Computed values

At the r2SCAN level, CsNbB2O6 (Pmn2_1, orthorhombic) shows a high-frequency relative permittivity of 3.23, an ε_ion of 6.40, a refractive index (RI) of 1.80, a refractive index anisotropy (Δn) of 0.074, a sub-bandgap reflectance of 0.081 and an electronic polarizability αe of 15.1 Å³ per formula unit.
According to r2SCAN, type-II clathrate Ge has a strongest infrared line wavenumber of 156 cm-1, an IIR of the strongest band of 0.27 km/mol, an IR intensity summed over all modes of 0.50 km/mol and a largest ωLO among the polar modes of 281 cm-1. In the lab, Ge (diamond, Fd-3m) shows a zone-centre LO phonon of 300 cm⁻¹ (degenerate with TO).
According to PBEsol, MnFe7 (Im-3m) has a transport EPC parameter in the minority spin channel of 0.30.
At the r2SCAN + spin-orbit coupling level, GeAsTe3 (P-31m, trigonal) (remark: The undoped crystal's own electrons and holes change the coefficient by 10 μV/K or more up to 10¹⁹ per cm³ at 600 K and up to 10²⁰ at 900 K, and the second set's often at heavier doping and lower temperature too. Those values, of which some even have their sign reversed, hang on the gap, and on giving electrons and holes the same relaxation time. r2SCAN usually makes a gap too narrow. HSE06 gives these bands a gap of 0.53 eV) shows an intrinsic conductivity per unit relaxation time (σ/τ) at T = 300 K of 0.0033 ×10¹⁸ per Ω m s, an intrinsic conductivity per unit relaxation time (σ/τ) at T = 600 K of 0.23 ×10¹⁸ per Ω m s and an intrinsic conductivity per unit relaxation time (σ/τ) at T = 900 K of 1.2 ×10¹⁸ per Ω m s.